When a gain peak (mostly the umbrella of CH3 bonded to Si) in the infrared difference spectrum (after less before, reacting groups only, field normal to the surface, 20 cm-1 line width) of the step SiH3CH3(g) → SiH3* + CH3* (at the two atoms of one dimer (bare Si and bare Ge)) on Si(001)-2×1 with adsorbed H on all spectator sites (A_cell = 2.4 nm²) is calculated with r2SCAN+rVV10 (remark: not checked against measurements; the product may have lower forms), the integrated absorption intensity A gained per cell, as for one IR line of equal height is 6.8 km/mol.

We ran r2SCAN+rVV10 on a gain peak (mostly the Mo-H stretch of MoH bonded to two N and O) in the infrared difference spectrum (after less before, reacting groups only, field normal to the surface, 20 cm-1 line width) of the step O-Mo(NMe2)3* → O-MoH(NMe2)2* + MeN=CH2 (earlier: Mo(NMe2)4 binds at O-H and loses NMe2 as HNMe2) on (101)-oriented alpha-cristobalite SiO2 with 4.9 Q3 Si-OH surface sites per nm² (A_cell = 1.6 nm²) (remark: not checked against measurements; the product may have lower forms) and found that its integrated absorption intensity A gained per cell, as for one IR line of equal height is 33 km/mol.